Simulation summary

crystal & space group & case & functional & remark & result \\
\hline
CdPd$_5$Se & P4/mmm & geometry optimized at the r²SCAN level & DFT (PBEsol) & - & Fermi velocity averaged over the Fermi surface 4.79 ×10⁵ m/s \\
C40 molybdenum disilicide & - & tungsten in an interstitial position ($\mathrm{W_{i}}$) & hybrid DFT (HSE06) & an unsure finite-size correction; a lower state may be missing; spin-orbit coupling matters here, and is left out; less sure for a partly filled d or f shell; a charge may not be stable; this method missed its lab check & (2+/0) defect level above the top of the valence band 0.26 eV; (2+/0) defect level below the bottom of the conduction band 0.28 eV \\
solution-phase equilibrium NO$_2$⁻ + [Ni(H$_2$O)$_6$]²⁺ ⇌ [Ni(NO$_2$)(H$_2$O)$_4$]⁺ + 2 H$_2$O (solvent: water) & - & ligand, in any protonation state: nitrite & LC-ωPBE-D3(BJ)/SMD//B3LYP-D4 with no outer waters & the same calculation in ωB97M-V/SMD missed its lab check; the method's mean absolute error on like measurements is 8.8 log units & log10 of the stability constant at 25 °C 5.1 \\
pyrite-type palladium diantimonide & - & geometry optimized at the r²SCAN level & LAK & - & specific Sharvin conductance, (001) plane 0.232 ×10¹⁵ S/m²; specific Sharvin conductance, (110) plane 0.237 ×10¹⁵ S/m²; specific Sharvin conductance, (111) plane 0.238 ×10¹⁵ S/m² \\
clean C54-TiSi$_2$(001) slab & - & C atom (bonded to 3 H and C; 2.9 Å above the adsorbate-free surface's top heavy atom) of intact adsorbed acetone, surface coverage 0.64 nm⁻² & r2SCAN on r2SCAN+rVV10 geometries & the thin slab distorts; the surface is metastable, as it has a lower form & net Bader charge of the carbon atom in the ground state 0.00 e; C Bader charge (core-hole state, incl. hole charge) -1.12 e; number of electrons gained by the adsorbate on core-hole formation from Bader analysis, which overestimates the charge transfer 0.39 \\
gas-phase reaction WO3 → WO2 + O & - & - & optB88-vdW//PBE0-D3(BJ) & not checked against measurements & molar reaction enthalpy at 298 K 628.5 kJ/mol \\
α-quartz silicon dioxide & - & copper–carbon defect pair ($\mathrm{Cu_{i}}$–$\mathrm{C_{Si}}$), charge 0, spin 1/2, about C2 symmetry, nucleus: O with 2 Si at 1.62 to 1.63 Å, 4.26 Å from the atom with the most spin, mean of 2 alike & hybrid DFT (HSE06) & - & ¹⁷O A$_{iso}$ -1.42 MHz; uniaxial hyperfine constant b of the oxygen-17 nucleus (A∥ = a + 2b) -0.96 MHz; e²qQ/h for ¹⁷O -4.96 MHz; EFG asymmetry parameter η 0.32; spin-up minus spin-down electron count in the atom's Voronoi cell 0.005 electrons; l = 1 component of the spin population in the atom's PAW sphere 0.004 electrons \\
am-Al$_2$O$_3$ with a surface F concentration of 7.2 at./nm² & - & F atom (bonded to 2 Al of the surface) of reacted XeF2 (split into Xe (with no bond to the surface) and 2 × F (on Al)), surface coverage 0.90 nm⁻² & PBEsol ΔSCF on r2SCAN+rVV10 geometries & not checked against measurements; one small patch, and a learned potential made the glass; the surface is metastable, as it has a lower form; other products may be lower & F 1s binding energy shift relative to F bonded to Xe in gas-phase XeF$_2$ 3.23 eV \\
CN on the (110) surface of molybdenum precovered with 10.7 oxygen atoms per nm² & - & supercell area of 1.12 nm² & optB88-vdW//rev-vdW-DF2 & the same calculation in rev-vdW-DF2 missed its lab check on clean surfaces; the layer has a lower arrangement that the search missed & formation energy E$_f$ with respect to gaseous CH$_4$, NH$_3$ and H$_2$ 1.29 eV; coverage-induced change in adsorption energy from the clean surface (positive if weaker) 0.86 eV \\
CH$_3$C(C)CCH$_2$(ads) → CH$_3$CC(ads) + CH$_2$C(ads) on Ru(0001) & - & - & harmonic transition-state theory on r2SCAN+rVV10//rev-vdW-DF2 & the same calculation in rev-vdW-DF2 missed its lab check on barriers & decadic logarithm of the forward rate coefficient in s⁻¹ at 200 °C 4.1; decadic logarithm of the forward rate coefficient in s⁻¹ at 300 °C 5.7; decadic logarithm of the forward rate coefficient in s⁻¹ at 400 °C 6.9; log10 k$_b$ (s⁻¹ per site, unit coverages) at 300 °C 2.2 \\
the gas-phase dissociative ionization e⁻ + MoOF3 → MoOF2 + F⁺ + 2 e⁻ & - & - & CCSD(T)//ωB97X-D3(BJ) & not checked against measurements; some of this molecule's thresholds have a large triples correction & thermodynamic energy threshold E$_{thr}$ at 0 K 21.93 eV \\
gold & - & cobalt-vacancy complex (VAu–CoAu), in the lowest-lying minimum on its diffusion path & RPBE & a rival form or path lies close; the same calculation in PBEsol missed its lab check & minimum principal component of the elastic dipole tensor (positive = expansive) -9.7 eV; middle principal value of the elastic dipole tensor P$_{ij}$ (positive = expands the crystal) -9.5 eV; P$_1$ (elastic dipole principal values ordered P$_1$ ≥ P$_2$ ≥ P$_3$, positive for dilatation of the crystal) -9.5 eV \\
1T-nickel ditelluride & P$\bar{3}$m1 & geometry optimized at the r²SCAN level & r2SCAN + SOC + Boltzmann transport with a constant relaxation time & the same calculation in r2SCAN missed its lab check on Hall coefficients for a constant mean free path; without dispersion, so weakly bound layers or chains may lie too far apart; a component's sign depends on the scattering that is assumed & ordinary R$_H$ at 295 K (H ∥ a, low-field limit, negative if electron-like) -0.934 ×10⁻¹⁰ m³/C; R$_H$ (ordinary, B → 0, B ∥ c, T = 295 K, negative if electron-like) -0.805 ×10⁻¹⁰ m³/C; ordinary ⟨R$_H$⟩ (295 K, B → 0, orientation average) -0.891 ×10⁻¹⁰ m³/C \\
cluster of 4 Al atoms on adsorbate-free Si(100) in the p(2×2) buckled-dimer reconstruction & - & unreacted on the surface & rev-vdW-DF2 & the same calculation in r2SCAN+rVV10 missed its lab check; the flat form isn't level & energy of the heaped or upright form less the flat-lying form 1.17 eV \\
amorphous In-Ga-Zn-O (In:Ga:Zn = 1:1:4) & - & O atom (bonded to 1 In and 2 Zn; to 1 In and 3 Zn without the defect; 2.49 Å from the defect) at an O vacancy holding one H (charge +1; as H on metal; the missing O was bonded to 1 Ga and 3 Zn; nearest metals Ga at 1.7 Å, Zn at 1.9 Å, Zn at 2.5 Å, Zn at 2.6 Å and Zn at 3.2 Å) & DFT (r2SCAN) & such values missed their lab check; a learned potential made the glass; includes a lasting rearrangement of the glass & C_Q(¹⁷O) 4.84 MHz; EFG asymmetry parameter η 0.37 \\
the reaction CH3NH* → CH3* + NH* on Al/Co-terminated CoAl(110) & - & - & optB88-vdW//rev-vdW-DF2 & not checked against measurements & reaction energy at infinite separation of the adsorbed species -0.56 eV \\